Calculated properties

formula, symmetry, system, functional, remark, result
polar o-HfO2 with 6.25% of the cations replaced by Y and 1.56% of the O sites left vacant as compensation, -, "(111) film at +2% biaxial strain, one quasi-random Hf30Y2O63 cell, uniform polarization reversal through the tetragonal structure", GGA-PBEsol, not checked against measurements; the tetragonal structure is distorted, "polarization reversal barrier 42.9 meV per formula unit; energy offset of the reversed-polarization state from the starting state, without dopant migration 12.5 meV per formula unit; spontaneous polarization Ps (half the switched charge along c) 44.4 μC cm⁻²"
C, #227, "substitutional N neighboring substitutional Mg, charge +1, spin 1, about C3v symmetry, nucleus: C with 4 C at 1.53 to 1.54 Å, 3.7 Å from the atom with the most spin, mean of 6 alike", PBEsol on HSE06 geometries, -, isotropic ¹³C hyperfine coupling constant 2.39 MHz; anisotropic ¹³C HFC A_aniso (A∥ = A_iso + 2A_aniso) 0.85 MHz; atomic spin population (Voronoi partitioning) 0.011 electrons
single Cd adatom on a free-standing pristine GaS monolayer, -, at the transition state for passing through, r²SCAN+rVV10, -, distance from the sheet's mid-plane 0.00 angstrom; electrons lost by Cd according to Bader charge analysis 0.36 e; Cd magnetic moment (Hirshfeld) 0.00 μ_B; total magnetic moment 0.0 μ_B; shortest cadmium–sulfur distance 2.56 angstrom; shortest cadmium–gallium distance 2.58 angstrom
"SiO2(101) (α-cristobalite, 4.9 single silanols/nm²)", -, "reaction Ga-O-H* + InMe3 → Ga-O-InMe2* + CH4 (next cycle's ligand exchange; following O-H* + GaMe3 → O-GaMe2* + CH4 and then O-GaMe2* + H2O → O-GaMe(OH)* + CH4 and then O-GaMe(OH)* + H2O → O-Ga(OH)2* + CH4; the grafted Ga is bonded to one O and one OH of the surface), 1.63 nm² cell", HSE06-D3(BJ)//r²SCAN+rVV10, the reference surface relaxed to a lower form; the starting fragment isn't quite the equation's, vacuum-aligned lowest empty level of the slab after reaction and purge of any gaseous product -1.30 eV
Ru(0001) with 1 ML of H in fcc sites, -, "Hf atom (in a molecule with no bond to the surface; bonded to 4 O) of intact adsorbed Hf(OMe)4, coverage 0.99 per nm²", r²SCAN on r²SCAN+rVV10 geometries, -, ground-state Bader charge of Hf 2.57 e
TaN, P-6m2, "dissolved La, rich limits set by the pure elements or spontaneous vacancies, ignoring other compounds", r²SCAN, this method missed its lab check; a structure wasn't relaxed in its final electronic state; may not be converged with the cell's size; this route is in doubt, "equilibrium activation energy Q for diffusion via Ta vacancies in the Ta-rich limit, measured from its lowest-energy site 6.06 eV; activation energy for Ta-vacancy-mediated diffusion at equilibrium under N-rich conditions, referenced to the most stable site 3.41 eV"
bare silicon (001) surface with a 2×1 reconstruction, -, "band of the antisymmetric B-H stretch of BH2 bonded to Si and Sn (one mode per cell) at the reacting site after the step BH3(g) → BH2* + H* (at the two atoms of one dimer (bare Si and bare Sn)), 2.4 nm² cell", r²SCAN+rVV10, not checked against measurements; the product may have lower forms, surface-normal component of the infrared intensity per cell 0.0 km/mol
"AlN(0001) with θ(F) = 3/4 ML, 1 ML being one per top Al", -, "recoil ejection of AlF from the surface, kick along the outward normal to the group AlF as a whole, which has 3 Al-N bonds to the surface and whose Al lies 1.67 Å below the highest atom, 1.00 nm² cell at 0 K, one trajectory after a recoil of 13.59 eV", r²SCAN molecular dynamics, -, kinetic energy of the AlF centre-of-mass motion normal to the surface after 7.2 fs 12.06 eV; kinetic energy of the AlF centre-of-mass motion normal to the surface after 14.85 fs 8.90 eV; kinetic energy of the AlF centre-of-mass motion normal to the surface after 23.82 fs 5.62 eV; kinetic energy of the AlF centre-of-mass motion normal to the surface after 36.22 fs 2.64 eV; kinetic energy of the AlF centre-of-mass motion normal to the surface after 55.01 fs 1.35 eV; kinetic energy of the AlF centre-of-mass motion normal to the surface after 77.46 fs 1.17 eV
NbSi2, P6222, "free-standing 1.2 nm thick (10-10) film, 17 atomic layers, both faces Si-terminated and cut 0.66 Å above the next Si layer, 300 K, current along [0001]", RPBE on rescaled r²SCAN geometries, not checked against measurements, conductance per unit width in the ballistic limit (Fermi energy shifted by -0.2 eV) 3.40 G₀/nm; conductance per unit width in the ballistic limit (Fermi energy shifted by -0.1 eV) 4.11 G₀/nm; conductance per unit width in the ballistic limit (Fermi energy shifted by +0.1 eV) 4.86 G₀/nm; conductance per unit width in the ballistic limit (Fermi energy shifted by +0.2 eV) 3.37 G₀/nm
Si on the Hf sublattice at the (101) twin boundary of monoclinic HfO2, -, "substituting on the most open Hf site, charge 0, one solute atom per 0.82 nm²", r²SCAN, not checked against measurements, E_seg relative to a substitutional site in bulk HfO2 (negative if bound) -0.95 eV
wurtzite ZnO, #186, "Pb substituting for Zn, charge +1, spin 1/2, about C3v symmetry, nucleus: Zn with 4 O at 1.94 to 2.00 Å, 3.34 Å from the atom with the most spin, mean of 6 alike", r²SCAN on HSE06 geometries, the isotropic part lacks core polarization, a_iso(⁶⁷Zn) -2.29 MHz; ⁶⁷Zn anisotropic hyperfine constant b (A∥ = a + 2b) 0.27 MHz
[Zr(C2H3O2)2(OH)3]- (solvent: water), -, "distorted pentagonal bipyramidal, singlet, ligand bound by 4 carboxyl O; ligand, in any protonation state: acetate", ωB97M-V/SMD//B3LYP-D4 with no outer waters, -, IAO partial charge of Zr 1.69 e; mean intrinsic atomic orbital charge per acetate ligand -0.58 e; average OH ligand charge (IAO) -0.51 e; intrinsic atomic orbital (IAO) charge of the most positive hydrogen 0.391 e
"Ni2Si thermal ALD recipe (first pulse: Ni(CH2CHCH2)2, second pulse: SiH2I2, substrate: Ni-terminated δ-Ni2Si(100), axis convention: b < a < c)", -, "doses: 10 Pa for 2 s then 100 Pa for 10 s, with 5 s purges", a mean-field microkinetic model on r²SCAN+rVV10//rev-vdW-DF2 (worse than guessing on published processes), "this model missed its lab check; growth from the precursor alone may be false; the precursor already loosens a ligand as it lands; the model has no sink for the precursor's carbon, so any that stays limits growth; some by-products' volatility is assumed; saturation is unsure, as dense layers rebuild the surface; unlimited, CVD-like growth from an endless supply of gas, off the film's composition, with solid C favoured; the amount may depend on the film's assumed reach", net Ni GPC at 300 °C 400 atoms/nm²; net Si GPC at 300 °C 800 atoms/nm²
interstitial oxygen in amorphous indium gallium oxide (In:Ga = 1:1), -, "at a site where it rests at charge 0 as a peroxide ion, with O bonded to Ga at 1.94 Å, In at 2.27 Å, and O bonded to Ga at 1.89 Å, Ga at 2.07 Å", HISS, "a learned potential made the glass; not checked against measurements, and a related check on crystals missed; a single hole may be bound too weakly; one site in one model", effective U of the defect -0.95 eV
gaseous Ru(vtms)(CO)3, -, name: tricarbonyl(vinyltrimethylsilane)ruthenium, binary-encounter-Bethe (BEB) theory on Hartree-Fock orbitals with an ωB97M-V threshold, not checked against measurements, ionization rate constant Kiz for Maxwellian electrons at Te = 2 eV 8.2e-16 m³/s; ionization rate constant Kiz for Maxwellian electrons at Te = 3 eV 5.6e-15 m³/s; ionization rate constant Kiz for Maxwellian electrons at Te = 5 eV 3.4e-14 m³/s; ionization rate constant Kiz for Maxwellian electrons at Te = 10 eV 1.8e-13 m³/s
a-SrTiO3, -, "reaction Sr-O + H2 → Sr-H + H-O of one molecule with one Sr-O bond, at one 2.47 Å bond picked for a low product, with the attacked Sr bonded to 8 O, and the leaving O to 1 Ti and 2 Sr at angles of 102° and 117° to the bond, with the molecule beside it, before it reacts", r²SCAN+rVV10, a learned potential made the glass; other bonds change too, atoms-in-molecules (AIM) charge on the Sr undergoing attack 1.63 e; Bader charge on the leaving O atom -1.20 e; q_Bader(attacking H of the molecule) 0.02 e; Bader charge q(H) of the transferred atom -0.06 e
gas-phase reaction between AlH(CH3)2 and CF3 yielding Al(CH3)2 and CHF3 by abstraction, -, -, transition-state theory with Eckart tunneling on PW6B95-D3(BJ)//ωB97X-D3(BJ), -, log₁₀ of the rate coefficient in cm³ molecule⁻¹ s⁻¹ at 100 °C in the high-pressure limit -14.8; log₁₀ of the rate coefficient in cm³ molecule⁻¹ s⁻¹ at 200 °C in the high-pressure limit -14.7; log₁₀ of the rate coefficient in cm³ molecule⁻¹ s⁻¹ at 300 °C in the high-pressure limit -14.5; log₁₀ of the rate coefficient in cm³ molecule⁻¹ s⁻¹ at 400 °C in the high-pressure limit -14.4
Ta-O bond breaking by F⁻(aq) in Ta2O5 modeled as a TaO(OH)2-OTaO(OH)2 cluster, -, "2 further explicit waters, etchant at 1 mol/L, a path on which the metal first binds the new group", r²SCAN-D4/SMD//B3LYP-D4, "this method missed its lab check; the change with temperature is unreliable; rough, as its top isn't a saddle; the metal has fewer neighbors than in many solids, so may react far more easily than its film; the metal may hold too few waters; ωB97M-V's barriers on metals are below measured ones; forms with a further bridge, which can be much lower, were left out", decadic logarithm of the Eyring–Polanyi rate per bond in s⁻¹ at 80 °C with etchant at 1 mol dm⁻³ 7.1
rhombohedral NbLiO3, #161, Br substituting for O, r²SCAN, -, QTAIM charge of the Br atom with the defect in the +7 charge state 2.11 e; QTAIM charge of the Br atom with the defect in the +5 charge state 1.22 e; QTAIM charge of the Br atom with the defect in the +1 charge state -0.59 e
the reaction Ir(MeCp)(cod)* → Ir(cyclo[C(CH2)CHCHCHCH])(cod)* + H* on Ir(211) precovered with 5.5 H per nm², -, "1.82 nm² cell, cod: 1,5-cyclooctadiene", r²SCAN+rVV10//rev-vdW-DF2, "the same calculation in rev-vdW-DF2 missed its lab check on clean surfaces' barriers; the barrier may be far too high, as the path may not begin at the reactant's lowest pose; any barrier to entering the layer is left out", transition-state energy relative to the gas-phase reactant -3.03 eV
diamond-cubic Ge, #227, "substitutional Bi neighboring substitutional B, at the measured lattice, charge 0, C3v symmetry, local vibrational mode: the highest of 2, 2-fold degenerate", RPBE, -, "ω_harm (64-site cell, 1 k-point) 551 cm⁻¹"
HfSiO4, #141, "O vacancy neighboring Al substituting for Si, charge 0, spin 1/2, about Cs symmetry, nucleus: O with 1 Al at 1.72 Å and 2 Hf at 2.11 to 2.13 Å, 1.72 Å from the atom with the most spin", PBEsol on HSE06 geometries, "the sign means little, as η is near 1", ¹⁷O nuclear quadrupole coupling e²Qq/h -2.31 MHz
Si dangling bond (backed by two C and one N) with an added O near the nitrided SiO2/4H-SiC(11-20) interface, -, 0.7 Å into the 4H-SiC from interface 2, r²SCAN, "one site in one model; the site was built around H, so may be tight; a lower structure may be missing; the passivant also bonds to other atoms; not checked against measurements", "detachment energy of oxygen as a free atom, with the charge state staying at +1 2.84 eV"
"aqueous Si-Si bond cleavage of Si(OH)2-Si by water with NH3 assisting, ten-atom silicon cage capped with H, edge site, as on the (100) face (cluster model)", -, "3 further explicit waters, etchant at 1 mol/L, associative path", ωB97M-V/C-PCM//B3LYP-D4, this method missed its lab check, "ΔGRC relative to isolated reactants (T = 25 °C) 15.8 kJ/mol; free energy of TS1 (Si–O formation with H transfer) relative to the isolated reactants at 25 °C 53.6 kJ/mol; ΔG(INT1, adduct) at 25 °C relative to separated reactants 33.6 kJ/mol; ΔG(TS2, Si–Si cleavage) vs. separated reactants at 25 °C 42.1 kJ/mol; G_rel of intermediate 2 after bond scission and attachment of a new group to the center (25 °C, reference: separated reactants) 7.9 kJ/mol; ΔG(separated reactants → H-transfer TS3) at 25 °C 24.5 kJ/mol"
Si3N4 on polar Al0.25Ga0.75N surfaces, -, N atom (bonded to 1 N at 1.51 Å and 2 Si at 1.80 to 1.90 Å; 3.1 Å from the defect's centre; 2.2 Å into the amorphous Si3N4 from the interface at the N face (000-1) of Al0.25Ga0.75N) at an N dangling bond (backed by two Ga and one Al) (charge +1; 0.6 Å into the Al0.25Ga0.75N from the interface at the N face (000-1) of Al0.25Ga0.75N) in a stack, HSE06 ΔSCF, atoms' shifts narrowly missed their lab check; one small model of the interface; the defect has rebonded away from its first site; includes this model's interface dipole, N 1s core-level shift relative to the mean binding energy inside defect-free Al0.25Ga0.75N 2.15 eV
clean (0001) face of Al2O3 in the alpha phase, -, "N atom (in C6H18N3Zr; bonded to 2 C and Zr, and to Al of the surface; one of 2 alike) of reacted ZrCp(NMe2)3 (split into C6H18N3Zr (on Al and O) and C5H5 (on Al)), coverage 0.73 per nm²", HSE06 ΔSCF on r²SCAN+rVV10 geometries, not checked against measurements; other products may be lower, "N 1s core-level shift (CLS) vs. gas-phase CpZr(NMe2)3 N bonded to 2 C and Zr, mean of 3 alike atoms 1.03 eV"
aqueous-phase scission of the silicon–oxygen bond in SiF3-OSiF3 (a molecular model for SiO2) by the HF2⁻ ion, -, "3 further explicit waters, etchant at 1 mol/L, associative path", B3LYP-D4/C-PCM, "this method missed its lab check; rough, as its top isn't a saddle", free energy difference at 25 °C between the two points that fix the ωB97M-V barrier (upper minus lower) 22.6 kJ/mol
amorphous In-Ga oxide (In:Ga = 2:1), -, "O atom (bonded to 2 In and 1 Ga at 1.88 to 2.15 Å), defect-free, quenched sample 5", r²SCAN with semicore states, such values missed their lab check; a learned potential made the glass, ¹⁷O C_Q 4.22 MHz
zinc-blende GaAs, F-43m, "Si on As's site next to a vacancy of Ga, net spin 0 μB at charge -2 and 1 μB at charge -3", r²SCAN, the pair isn't bound at some charges, "configuration-coordinate difference ΔQ between the q = -2 and q = -3 equilibrium geometries 2.03 amu^½ Å; largest atom displacement on changing charge state, -2/-3 0.16 angstrom"
"aqueous oxidation of the Si-C bond in SiF3-CH2SiH3, a cluster model of SiC or SiCO, by H2O2", -, "3 further explicit waters, etchant at 1 mol/L, multistep oxidation", ωB97M-V/C-PCM//B3LYP-D4, "this method missed its lab check; probably too high, as this functional overestimates saddles with a long O-O bond", "Gibbs energy of the second transition state relative to the separated reactants (Si-O forms, C-O forms, Si-C breaks, O-O breaks and H transfer, 25 °C) 137.8 kJ/mol"
Ga-O bond breaking by F⁻(aq) in Ga2O3 modeled as a Ga(OH)2(H2O)-OGa(OH)2(H2O) cluster, -, "3 further explicit waters, etchant at 1 mol/L, a path on which the metal first binds the new group", r²SCAN-D4/SMD//B3LYP-D4, "this method missed its lab check; includes the metal's uptake of water; the metal may hold too few waters; forms with a further bridge, which can be much lower, were left out", Gibbs free energy of the first transition state (Ga-F bond formation) relative to the separated reactants at 25 °C 6.0 kJ/mol
"amorphous multicomponent oxide with In, Ga and Zn cations in a mole ratio of 2:3:1", -, "O atom (bonded to 1 In, 2 Ga and 1 Zn; 3.56 Å from the defect) at interstitial H (charge -1; as a hydroxyl; nearest metals Ga at 2.5 Å, In at 2.7 Å, Ga at 2.9 Å, In at 2.9 Å and Ga at 3.1 Å)", HSE06 on r²SCAN geometries, "such values missed their lab check; a learned potential made the glass; metals trap two of the electrons, and in HSE06 such forms are almost never as stable as charge +1", ¹⁷O C_Q -3.27 MHz